Relaxed structures from a DFT study of CH3 adsorbed on Rh(111) precovered with 11.9 F per nm²

They can include metastable forms and reference structures, such as a clean host or a free molecule. Learned potentials proposed many of the starting structures, and made any amorphous part.

A slab (CF12H3Rh64), relaxed in rev-vdW-DF2 with the first 32 atoms held:
80
Lattice="10.7803 0 0 -5.3901 9.336 0 0 0 22.5" pbc="T T F"
Rh 0 1.556 6
Rh 2.695 1.556 6
Rh 5.39 1.556 6
Rh 8.085 1.556 6
Rh -1.347 3.89 6
Rh 1.347 3.89 6
Rh 4.043 3.89 6
Rh 6.738 3.89 6
Rh -2.695 6.224 6
Rh 0 6.224 6
Rh 2.695 6.224 6
Rh 5.39 6.224 6
Rh -4.043 8.558 6
Rh -1.348 8.558 6
Rh 1.348 8.558 6
Rh 4.043 8.558 6
Rh 1.347 0.778 8.2
Rh 4.043 0.778 8.2
Rh 6.738 0.778 8.2
Rh 9.433 0.778 8.2
Rh 0 3.112 8.2
Rh 2.695 3.112 8.2
Rh 5.39 3.112 8.2
Rh 8.085 3.112 8.2
Rh -1.347 5.446 8.2
Rh 1.347 5.446 8.2
Rh 4.043 5.446 8.2
Rh 6.738 5.446 8.2
Rh -2.695 7.78 8.2
Rh 0 7.78 8.2
Rh 2.695 7.78 8.2
Rh 5.39 7.78 8.2
Rh 2.693 0.019 10.357
Rh 5.395 0.005 10.41
Rh 10.776 0.005 10.41
Rh -1.339 2.327 10.404
Rh 1.347 2.335 10.353
Rh 4.036 2.333 10.356
Rh 6.727 2.328 10.404
Rh 8.084 4.648 10.417
Rh 0.016 4.657 10.358
Rh 2.692 4.654 10.376
Rh 5.369 4.657 10.354
Rh -1.334 7.01 10.427
Rh 1.356 6.993 10.421
Rh 4.035 6.991 10.416
Rh 6.727 7.005 10.427
Rh 2.696 9.324 10.393
Rh 5.433 1.532 12.543
Rh 2.692 1.556 12.482
Rh -1.372 3.844 12.528
Rh 6.758 3.848 12.529
Rh 1.337 3.887 12.494
Rh 4.047 3.886 12.49
Rh -2.692 6.219 12.484
Rh 5.374 6.249 12.544
Rh 0.022 6.252 12.548
Rh -4.08 8.562 12.543
Rh -1.309 8.567 12.547
Rh -0.049 1.528 12.551
Rh 8.08 1.557 12.6
Rh 2.698 6.271 12.57
Rh 1.365 8.578 12.557
Rh 4.027 8.574 12.557
F 1.087 0.616 14.128
F 4.305 0.631 14.13
F -0.155 3.05 14.113
F 2.677 3.088 14.066
F 5.505 3.08 14.107
F -1.332 5.438 14.077
F 6.728 5.444 14.078
F 1.338 5.75 14.129
F 4.061 5.751 14.127
F -2.687 7.814 14.072
F 1.229 8.471 14.461
F 4.143 8.473 14.463
C 8.058 1.744 14.687
H 7.137 1.241 15.007
H 8.953 1.196 15.008
H 8.082 2.805 14.965

A slab (CF12H3Rh64), relaxed in rev-vdW-DF2 with the first 32 atoms held:
80
Lattice="10.7803 0 0 -5.3901 9.336 0 0 0 22.5" pbc="T T F"
Rh 0 1.556 6
Rh 2.695 1.556 6
Rh 5.39 1.556 6
Rh 8.085 1.556 6
Rh -1.347 3.89 6
Rh 1.347 3.89 6
Rh 4.043 3.89 6
Rh 6.738 3.89 6
Rh -2.695 6.224 6
Rh 0 6.224 6
Rh 2.695 6.224 6
Rh 5.39 6.224 6
Rh -4.043 8.558 6
Rh -1.348 8.558 6
Rh 1.348 8.558 6
Rh 4.043 8.558 6
Rh 1.347 0.778 8.2
Rh 4.043 0.778 8.2
Rh 6.738 0.778 8.2
Rh 9.433 0.778 8.2
Rh 0 3.112 8.2
Rh 2.695 3.112 8.2
Rh 5.39 3.112 8.2
Rh 8.085 3.112 8.2
Rh -1.347 5.446 8.2
Rh 1.347 5.446 8.2
Rh 4.043 5.446 8.2
Rh 6.738 5.446 8.2
Rh -2.695 7.78 8.2
Rh 0 7.78 8.2
Rh 2.695 7.78 8.2
Rh 5.39 7.78 8.2
Rh 2.691 0.015 10.358
Rh 5.389 0.001 10.409
Rh 10.777 0 10.416
Rh -1.335 2.315 10.389
Rh 1.357 2.329 10.361
Rh 4.028 2.33 10.358
Rh 6.724 2.316 10.389
Rh -2.695 4.668 10.409
Rh 0.023 4.666 10.389
Rh 2.693 4.671 10.417
Rh 5.368 4.664 10.392
Rh -4.051 7.023 10.392
Rh -1.339 7.023 10.389
Rh 1.356 7.004 10.396
Rh 4.029 7.01 10.402
Rh 2.698 9.327 10.396
Rh -0.046 1.541 12.541
Rh 5.424 1.533 12.527
Rh 8.077 1.542 12.533
Rh 2.688 1.56 12.509
Rh -1.369 3.903 12.515
Rh 1.338 3.938 12.541
Rh 4.048 3.929 12.534
Rh 6.772 3.899 12.532
Rh -2.686 6.19 12.532
Rh 0.008 6.238 12.533
Rh 5.387 6.226 12.525
Rh -4.073 8.534 12.534
Rh -1.31 8.54 12.528
Rh 2.689 6.25 12.567
Rh 1.342 8.562 12.604
Rh 4.018 8.55 12.566
F 1.196 0.695 14.085
F 4.099 0.744 14.092
F -0.098 3.168 14.069
F 5.478 3.166 14.07
F 2.691 3.285 14.085
F 8.023 4.702 14.14
F -2.699 7.675 14.07
F 8.136 1.823 14.422
F -0.209 6.045 14.422
F 5.536 6.139 14.412
F 2.69 6.067 14.457
F 4.181 8.64 14.457
C 1.173 8.662 14.689
H 6.545 0.385 14.973
H 0.271 8.108 14.974
H 2.098 8.158 14.998

A slab (CF12H3Rh64), relaxed in rev-vdW-DF2 with the first 32 atoms held:
80
Lattice="10.7803 0 0 -5.3901 9.336 0 0 0 22.5" pbc="T T F"
Rh 0 1.556 6
Rh 2.695 1.556 6
Rh 5.39 1.556 6
Rh 8.085 1.556 6
Rh -1.347 3.89 6
Rh 1.347 3.89 6
Rh 4.043 3.89 6
Rh 6.738 3.89 6
Rh -2.695 6.224 6
Rh 0 6.224 6
Rh 2.695 6.224 6
Rh 5.39 6.224 6
Rh -4.043 8.558 6
Rh -1.348 8.558 6
Rh 1.348 8.558 6
Rh 4.043 8.558 6
Rh 1.347 0.778 8.2
Rh 4.043 0.778 8.2
Rh 6.738 0.778 8.2
Rh 9.433 0.778 8.2
Rh 0 3.112 8.2
Rh 2.695 3.112 8.2
Rh 5.39 3.112 8.2
Rh 8.085 3.112 8.2
Rh -1.347 5.446 8.2
Rh 1.347 5.446 8.2
Rh 4.043 5.446 8.2
Rh 6.738 5.446 8.2
Rh -2.695 7.78 8.2
Rh 0 7.78 8.2
Rh 2.695 7.78 8.2
Rh 5.39 7.78 8.2
Rh 2.692 0.015 10.358
Rh 5.389 0.001 10.409
Rh 10.778 -0.001 10.417
Rh -1.335 2.312 10.385
Rh 1.357 2.328 10.36
Rh 4.029 2.33 10.358
Rh 6.724 2.318 10.392
Rh -2.694 4.668 10.409
Rh 0.026 4.668 10.385
Rh 2.695 4.671 10.416
Rh 5.369 4.664 10.394
Rh -4.05 7.023 10.395
Rh -1.34 7.022 10.392
Rh 1.357 7.005 10.396
Rh 4.03 7.009 10.402
Rh 2.698 9.327 10.396
Rh -0.048 1.543 12.54
Rh 5.424 1.533 12.526
Rh 8.077 1.542 12.533
Rh 2.687 1.561 12.508
Rh -1.359 3.897 12.503
Rh 1.336 3.939 12.54
Rh 4.047 3.929 12.536
Rh 6.78 3.897 12.538
Rh -2.679 6.184 12.539
Rh 0.009 6.238 12.533
Rh 5.387 6.226 12.525
Rh -4.074 8.535 12.536
Rh -1.31 8.54 12.526
Rh 2.69 6.25 12.566
Rh 1.343 8.561 12.606
Rh 4.018 8.55 12.566
F 1.197 0.701 14.084
F 4.103 0.743 14.091
F -0.109 3.175 14.073
F 5.47 3.169 14.068
F 2.687 3.284 14.085
F 7.96 4.74 14.147
F -2.704 7.682 14.069
F 8.136 1.83 14.422
F -0.21 6.043 14.422
F 5.518 6.147 14.412
F 2.692 6.064 14.456
F 4.182 8.641 14.456
C 1.173 8.661 14.692
H 6.568 0.383 14.976
H 0.26 8.127 14.978
H 2.086 8.136 15.001

A slab (CF12H3Rh64), relaxed in rev-vdW-DF2 with the first 32 atoms held:
80
Lattice="10.7803 0 0 -5.3901 9.336 0 0 0 22.5" pbc="T T F"
Rh 0 1.556 6
Rh 2.695 1.556 6
Rh 5.39 1.556 6
Rh 8.085 1.556 6
Rh -1.347 3.89 6
Rh 1.347 3.89 6
Rh 4.043 3.89 6
Rh 6.738 3.89 6
Rh -2.695 6.224 6
Rh 0 6.224 6
Rh 2.695 6.224 6
Rh 5.39 6.224 6
Rh -4.043 8.558 6
Rh -1.348 8.558 6
Rh 1.348 8.558 6
Rh 4.043 8.558 6
Rh 1.347 0.778 8.2
Rh 4.043 0.778 8.2
Rh 6.738 0.778 8.2
Rh 9.433 0.778 8.2
Rh 0 3.112 8.2
Rh 2.695 3.112 8.2
Rh 5.39 3.112 8.2
Rh 8.085 3.112 8.2
Rh -1.347 5.446 8.2
Rh 1.347 5.446 8.2
Rh 4.043 5.446 8.2
Rh 6.738 5.446 8.2
Rh -2.695 7.78 8.2
Rh 0 7.78 8.2
Rh 2.695 7.78 8.2
Rh 5.39 7.78 8.2
Rh 2.687 0.02 10.395
Rh 5.397 0.019 10.393
Rh 8.094 0.003 10.396
Rh 10.767 0.007 10.402
Rh 1.345 2.333 10.417
Rh 4.039 2.349 10.358
Rh 6.736 2.334 10.41
Rh 9.435 2.325 10.395
Rh 0.012 4.645 10.385
Rh 2.705 4.663 10.36
Rh 5.376 4.664 10.358
Rh 8.072 4.652 10.392
Rh -1.346 7.001 10.409
Rh 1.373 7.002 10.385
Rh 4.042 7.005 10.417
Rh 6.716 6.998 10.395
Rh 2.663 1.532 12.537
Rh 5.427 1.538 12.527
Rh -1.356 3.875 12.533
Rh 1.299 3.877 12.54
Rh 4.034 3.895 12.508
Rh 6.771 3.866 12.525
Rh -2.652 6.229 12.539
Rh -0.01 6.229 12.502
Rh 2.682 6.272 12.54
Rh 5.393 6.263 12.536
Rh -1.333 8.516 12.539
Rh -4.048 8.559 12.525
Rh 1.354 8.571 12.533
Rh -0.025 1.548 12.565
Rh 8.079 1.559 12.607
Rh 4.036 8.583 12.565
F 4.029 0.68 14.068
F 2.54 3.034 14.084
F 5.446 3.075 14.09
F 1.235 5.51 14.075
F 6.817 5.497 14.068
F 4.033 5.616 14.084
F -1.484 7.079 14.149
F -1.298 4.16 14.422
F 1.135 8.376 14.422
F -3.92 8.48 14.412
F 0.141 1.639 14.456
F 4.036 8.4 14.456
C 7.911 1.662 14.693
H 7.014 1.103 14.98
H 8.839 1.165 15.004
H 7.884 2.72 14.977

A slab (CF12H3Rh64), relaxed in rev-vdW-DF2 with the first 32 atoms held:
80
Lattice="10.7803 0 0 -5.3901 9.336 0 0 0 22.5" pbc="T T F"
Rh 0 1.556 6
Rh 2.695 1.556 6
Rh 5.39 1.556 6
Rh 8.085 1.556 6
Rh -1.347 3.89 6
Rh 1.347 3.89 6
Rh 4.043 3.89 6
Rh 6.738 3.89 6
Rh -2.695 6.224 6
Rh 0 6.224 6
Rh 2.695 6.224 6
Rh 5.39 6.224 6
Rh -4.043 8.558 6
Rh -1.348 8.558 6
Rh 1.348 8.558 6
Rh 4.043 8.558 6
Rh 1.347 0.778 8.2
Rh 4.043 0.778 8.2
Rh 6.738 0.778 8.2
Rh 9.433 0.778 8.2
Rh 0 3.112 8.2
Rh 2.695 3.112 8.2
Rh 5.39 3.112 8.2
Rh 8.085 3.112 8.2
Rh -1.347 5.446 8.2
Rh 1.347 5.446 8.2
Rh 4.043 5.446 8.2
Rh 6.738 5.446 8.2
Rh -2.695 7.78 8.2
Rh 0 7.78 8.2
Rh 2.695 7.78 8.2
Rh 5.39 7.78 8.2
Rh 9.428 2.337 10.335
Rh 0.008 0.037 10.376
Rh 2.682 0.013 10.425
Rh 5.387 0.004 10.371
Rh 8.082 0.024 10.371
Rh 4.006 2.345 10.405
Rh 6.717 2.331 10.351
Rh 1.329 2.372 10.432
Rh -2.679 4.666 10.369
Rh 0.01 4.678 10.373
Rh 2.69 4.698 10.387
Rh 5.39 4.684 10.417
Rh -4.037 7.027 10.409
Rh -1.324 6.992 10.415
Rh 1.348 7.021 10.396
Rh 4.051 7.037 10.384
Rh 5.363 1.553 12.515
Rh 8.03 1.565 12.514
Rh 6.765 3.841 12.505
Rh -1.353 3.903 12.49
Rh 1.303 4.004 12.54
Rh -2.695 6.175 12.522
Rh 2.732 6.285 12.516
Rh -1.32 8.55 12.544
Rh 1.379 8.598 12.513
Rh 4.024 8.567 12.489
Rh -0.035 1.546 12.579
Rh 2.698 1.507 12.563
Rh 4.086 3.914 12.558
Rh 5.433 6.177 12.576
Rh -3.992 8.532 12.589
Rh -0.055 6.31 12.753
F 2.709 3.128 14.029
F 9.761 0.436 14.131
F 7.607 2.821 14.146
F -0.416 2.943 14.116
F 5.773 7.526 14.13
F 2.045 0.415 14.227
F 5.036 4.778 14.182
F 0.722 5.162 14.243
F 5.117 1.556 14.411
F -2.927 5.735 14.396
F 2.966 6.487 14.392
F 1.728 8.944 14.374
C -0.66 7.469 14.452
H -1.132 8.519 14.464
H -1.365 6.796 14.952
H 0.3 7.613 14.961
